{"formula": "monoclinic WSSe", "sg": "Pm, monoclinic", "case": "+1.5% uniaxial strain parallel to [001]", "xc": "GFN1-xTB (tight binding)", "remark": "doubtful: it relaxed to a cell whose proportions differ from the given one's by over 8%", "hole mass (harmonic mean over directions) [m_e]": 0.815, "energy relative to the unstrained cell [meV/atom]": 0.921, "uniaxial stress, positive in tension [GPa]": 1.056}
{"formula": "KAuSe", "sg": "P4/nmm", "xc": "HLE17", "remark": "doubtful", "hole mass (harmonic mean over directions) [m_e]": 0.559}
{"formula": "R-Nb2O5", "sg": "C2/m", "case": "+1.5% biaxial strain in the (100) plane", "xc": "DFT-PBEsol", "hole mass (harmonic mean over directions) [m_e]": 2.000, "energy relative to the unstrained cell [meV/atom]": 4.295, "mean in-plane stress, positive in tension [GPa]": 3.187}
{"formula": "wurtzite-stannite Cu2ZnSnS4", "xc": "DFT (r2SCAN)", "hole mass (harmonic mean over directions) [m_e]": 0.350}
{"formula": "Tl2SnBr6", "sg": "Fm-3m", "xc": "DFT (r2SCAN)", "remark": "doubtful", "hole mass (harmonic mean over directions) [m_e]": 1.170}
{"formula": "ZrCr2MnO8", "sg": "Cm", "xc": "hybrid DFT (HSE06)", "hole mass (harmonic mean over directions) [m_e]": 4.011, "largest spin moment on one atom [μB]": 2.626}
{"formula": "triclinic C18H4Cl4As4S4", "sg": "P-1, triclinic", "case": "-3% uniaxial strain parallel to [001]", "xc": "r²SCAN+D3(BJ)", "remark": "doubtful", "hole mass (harmonic mean over directions) [m_e]": 2.421}
{"formula": "trigonal Na2SrSe2", "sg": "P-3m1, trigonal", "case": "under biaxial strain of +2% in the (11-20) plane, other dimensions fixed", "xc": "DFT (r2SCAN)", "hole mass (harmonic mean over directions) [m_e]": 0.766, "energy relative to the unstrained cell [meV/atom]": 5.248, "mean in-plane stress, positive in tension [GPa]": 1.490}
{"formula": "monoclinic InGaAl4Se6", "sg": "Cm, monoclinic", "case": "strained +3.38% in shear between [010] and [001]", "xc": "r²SCAN+rVV10", "hole mass (harmonic mean over directions) [m_e]": 1.347}
{"formula": "orthorhombic CTe2", "sg": "Pbcn, orthorhombic", "case": "at a pressure of 1 GPa", "xc": "GLLB-SC", "hole mass (harmonic mean over directions) [m_e]": 0.295}
{"formula": "BiTlF6", "sg": "Fm-3m", "case": "+1.2% uniaxial strain along [001]", "xc": "GLLB-SC", "remark": "doubtful: the differences between the cells may be largely numerical noise or rounding", "hole mass (harmonic mean over directions) [m_e]": 0.953}
{"formula": "chalcopyrite ZnSiP2", "case": "under biaxial strain of +1.6% in the (001) plane, other dimensions fixed", "xc": "DFT (r2SCAN)", "hole mass (harmonic mean over directions) [m_e]": 0.284, "energy relative to the unstrained cell [meV/atom]": 6.151, "mean in-plane stress, positive in tension [GPa]": 3.144, "measured": "unstrained ZnSiP2 (I-42d): hole mass 0.4 m_e (300 K, Hall effect)"}
{"formula": "orthorhombic C2Cl4N3P", "sg": "Cmcm, orthorhombic", "case": "at a pressure of 1 GPa", "xc": "r²SCAN+rVV10", "hole mass (harmonic mean over directions) [m_e]": 1.590}
{"formula": "CsRbSnF6", "sg": "P312", "xc": "DFT (r2SCAN)", "remark": "doubtful", "hole mass (harmonic mean over directions) [m_e]": 4.191}
{"formula": "orthorhombic Ca4MgTe4S", "sg": "Immm, orthorhombic", "xc": "GLLB-SC", "hole mass (harmonic mean over directions) [m_e]": 0.633}
{"formula": "rhombohedral AlB4P3As2", "sg": "R3m, rhombohedral", "xc": "GFN1-xTB (tight binding)", "hole mass (harmonic mean over directions) [m_e]": 0.341, "shear modulus (Hill average) [GPa]": 80.71, "Young's modulus (Hill average) [GPa]": 199.7, "elastic constant C11 [GPa]": 254.3, "elastic constant C12 [GPa]": 58.18}
{"formula": "monoclinic LuGaCl6", "sg": "C2, monoclinic", "xc": "r²SCAN+D3(BJ)", "remark": "doubtful", "hole mass (harmonic mean over directions) [m_e]": 1.801}
{"formula": "trigonal Ga3AlN4", "sg": "P3m1, trigonal", "case": "+1.6% uniaxial strain parallel to [0001]", "xc": "DFT-PBEsol", "hole mass (harmonic mean over directions) [m_e]": 0.585, "energy relative to the unstrained cell [meV/atom]": 3.006, "uniaxial stress, positive in tension [GPa]": 5.553}
{"formula": "rhombohedral YbOCl", "sg": "R-3m, rhombohedral", "case": "-3% uniaxial strain parallel to [11-20]", "xc": "rev-vdW-DF2", "remark": "4f levels left out", "hole mass (harmonic mean over directions) [m_e]": 1.733, "energy relative to the unstrained cell [meV/atom]": 6.690, "uniaxial stress, positive in tension [GPa]": -3.857}
{"formula": "trigonal Ca2TeF2", "sg": "P-3m1, trigonal", "case": "under biaxial strain of -1.5% in the (11-20) plane, other dimensions fixed", "xc": "r²SCAN+SOC", "remark": "doubtful", "hole mass (harmonic mean over directions) [m_e]": 0.580}
{"formula": "orthorhombic NaCuZrO3", "sg": "Cmcm, orthorhombic", "xc": "DFT-PBEsol", "hole mass (harmonic mean over directions) [m_e]": 1.894}
{"formula": "monoclinic Rb3NaAu2Sb2", "sg": "Pm, monoclinic", "case": "at the lattice parameters of K3NaAu2Sb2", "xc": "v2-sregTM", "remark": "doubtful", "hole mass (harmonic mean over directions) [m_e]": 1.461}
{"formula": "cubic Ne", "sg": "Im-3m, cubic", "case": "(001) in-plane biaxial strain of +1%", "xc": "TASK", "remark": "doubtful", "hole mass (harmonic mean over directions) [m_e]": 6.471}
{"formula": "LiGe2P3", "sg": "Cc", "xc": "DFT (r2SCAN)", "hole mass (harmonic mean over directions) [m_e]": 0.285, "energy relative to the Imm2 order [meV/atom]": -2.797}
{"formula": "KLaTi2O6", "sg": "Amm2", "xc": "SCAN", "remark": "doubtful", "hole mass (harmonic mean over directions) [m_e]": 1.214}
{"formula": "orthorhombic Cs4Mg2Cd2Sb3P", "sg": "Fmm2, orthorhombic", "case": "at a pressure of 1.5 GPa", "xc": "DFT-PBEsol", "remark": "doubtful: the gap is so narrow that the bands may be inverted", "hole mass (harmonic mean over directions) [m_e]": 0.379}
{"formula": "monoclinic C2As2F12N2Te4", "sg": "P21/c, monoclinic", "case": "at a pressure of 8 GPa", "xc": "BEEF-vdW", "remark": "doubtful", "hole mass (harmonic mean over directions) [m_e]": 1.380}
{"formula": "orthorhombic K2PdSe2", "sg": "Cmc21, orthorhombic", "xc": "DFT-PBEsol", "remark": "doubtful", "hole mass (harmonic mean over directions) [m_e]": 1.505}
{"formula": "monoclinic C6H4Br2O2Se", "sg": "Pc, monoclinic", "case": "at a pressure of 2 GPa", "xc": "HSE06+D3(BJ)", "remark": "doubtful", "hole mass (harmonic mean over directions) [m_e]": 5.308}
{"formula": "C4H5N3O5", "sg": "P-1", "case": "at 1 GPa", "xc": "r²SCAN+D3(BJ)", "remark": "doubtful", "hole mass (harmonic mean over directions) [m_e]": 3.108}
{"formula": "tetragonal BaSrCa2Bi2O", "sg": "I4mm, tetragonal", "xc": "AK13", "hole mass (harmonic mean over directions) [m_e]": 0.338}
{"formula": "rhombohedral PbZrO3", "sg": "R-3c, rhombohedral", "case": "strained +4.5% in shear between [1-100] and [0001]", "xc": "revTPSS", "hole mass (harmonic mean over directions) [m_e]": 0.742, "median energy of the optical transitions [eV]": 5.973, "energy relative to the unstrained cell [meV/atom]": 2.695, "shear stress [GPa]": 2.245}